Computed values

## Zr3Ti3CoSeS (space group #174)
r2SCAN results
bulk modulus B0: 144 GPa

## TaHfW2 (space group Fm-3m)
WC results
bulk modulus B0: 224 GPa

## ordered Ga0.5In0.5S (space group #166)
PET-MAD-S 1.6 (machine-learned potential) results
bulk modulus B0: 56 GPa

## Co4CuIn3 (space group #123)
PBEsol results
bulk modulus B0: 150 GPa

## NaSc2SbO6 (space group #146), on the lattice of NaSc2BiO6
PBEsol results
bulk modulus B0: 105 GPa

## MnP-type palladium monogermanide (space group #62)
optB88-vdW results
bulk modulus B0: 110 GPa

## C4Cl3CoO4Pb (space group #146)
LDA+U results
bulk modulus B0: 16 GPa

## Pt4Ru5 (space group #139)
PET-OMat-S (machine-learned potential) results
bulk modulus B0: 267 GPa

## Zn4SeSTe2 (space group Aem2)
PET-MAD-S 1.6+D3(BJ) (machine-learned potential) results
bulk modulus B0: 58 GPa

## LuZrSi2 (space group Amm2), on the lattice of YLuSi2
PBEsol results
bulk modulus B0: 78 GPa

## MgCo2Pb (space group #123), on the lattice of MgCo2Sn
MACE-MPA-0 (machine-learned potential) results
bulk modulus B0: 162 GPa

## FrAg2CuTe2 (space group #12), on the lattice of FrAg2CuSe2
HSE06 results
bulk modulus B0: 17 GPa

## BiGaCl6 (space group R-3)
r2SCAN results
bulk modulus B0: 30 GPa

## Ru4Ni5 (space group #139), on the lattice of Ru4Ir5
PBEsol results
bulk modulus B0: 105 GPa

## 9R-barium metasilicate
BLYP results
bulk modulus B0: 124 GPa

## Y2STeH2 (space group #164)
SevenNet-l3i5 (machine-learned potential) results
bulk modulus B0: 86 GPa